formula, space group, method, remark, bulk elastic modulus [GPa], measured
Sr₅LaMg₂Ag₄, I4/mmm, PBEsol, -, 30, -
ZrW2N3, Cm, SevenNet-0 (machine-learned potential), doubtful: it relaxed to a cell whose proportions differ from the given one's by over 8%, 197, -
ordered Cd₀.₂₅Zn₀.₇₅S₀.₅Se₀.₅, Amm2, PET-OMAD-S (machine-learned potential), -, 64, -
Pb2Si3, R-3m, LDA, -, 60, -
rock-salt BeO, -, AFQMC, -, 263, "BeO (wurtzite, P63mc): bulk modulus = 212 GPa (isothermal)"
InGaAlP2As, Cm, SevenNet-l3i5+D3(BJ) (machine-learned potential), -, 68, -
Hf2FeZn3, R-3m, MACE-MPA-0 (machine-learned potential), -, 114, -
SrCu₂O₄, I4₁/a, PET-OMat-S (machine-learned potential), -, 110, -
Au₂NiSn, P4/mmm, PBEsol, -, 149, -
Na2CdSiSe4, I-42m, PBEsol+D4, -, 33, -
InGa3S2Te4, P1, PET-OMat-S (machine-learned potential), -, 20, -
Ca₂ScO₃, Immm, PBEsol, -, 138, -